Simulation summary

Formula & Case & Theory & Remark & Result \\
\hline
vacancy on the Ga site near the interface of Al$_{2}$O$_{3}$ and GaN (0001) & 0.8 Å deep in GaN, interface 1, Ga-face (0001) GaN/Al$_{2}$O$_{3}$ & TASK & one site in one model; a metastable level in HSE06; includes a wider rearrangement of the stack; the same calculation in HSE06 missed its lab check & -1/-2 trap level above the GaN valence band edge 1.37 eV \\
N-decorated V_O near the interface between SiO$_{2}$ and the polar GaN surfaces & 0.7 Å from the Ga-face GaN (0001) interface (interface 1) into the amorphous SiO$_{2}$ & r2SCAN & one site in one model; the same calculation in HSE06 missed its lab check & +1/0 trap level above the GaN valence band edge 0.10 eV; 0/-1 trap level above the GaN valence band edge 1.42 eV \\
interstitial oxygen close to the interface between Al$_{2}$SiO$_{5}$ and GaN(0001) & 4.6 Å into amorphous Al$_{2}$SiO$_{5}$ from interface 2 (N face, (000$\bar{1}$), of GaN against Al$_{2}$SiO$_{5}$), bonded to 2 Al + 1 O at charge 0 and to 2 Al at charge -2 & TASK & one site in one model; a metastable level in HSE06; includes a wider rearrangement of the stack; the defect moves or rebonds away from this site; its depth differs with its charge; the same calculation in HSE06 missed its lab check & -1/-2 trap level above the GaN valence band edge 0.12 eV \\
F-decorated V_N near the interface between Si$_{3}$N$_{4}$ and the polar GaN surfaces & 6.0 Å deep in GaN, interface 2, N-face (000$\bar{1}$) GaN/Si$_{3}$N$_{4}$ & HSE06 & one site in one model; a metastable level; this method missed its lab check & +2/+1 trap level above the GaN valence band edge 2.88 eV; +1/0 trap level above the GaN valence band edge 2.32 eV \\